At the DFT-r2SCAN level, the bound vacancy–chlorine pair in V (Im-3m, no. 229) (Cl adjacent to 10 V) (remark: run without spin, though r2SCAN would give the crystal moments) shows a smallest ħω of the three localized Cl modes in a rigid host lattice of 18 meV, a Cl vibrational energy ħω (middle of three modes, frozen host lattice) of 18 meV and a vibrational quantum hν of Cl in a rigid host (stiffest of three modes) of 31 meV.
According to DFT-r2SCAN, interstitial chlorine (Cl_i) in NbC (Fm-3m, no. 225) (energetically most favorable site, Cl dislodges C and takes its place, 6 Nb and 6 C around Cl, host C moved off regular sites) has a smallest ħω of the three localized Cl modes in a rigid host lattice of 37 meV, a Cl vibrational energy ħω (middle of three modes, frozen host lattice) of 38 meV and a vibrational quantum hν of Cl in a rigid host (stiffest of three modes) of 41 meV.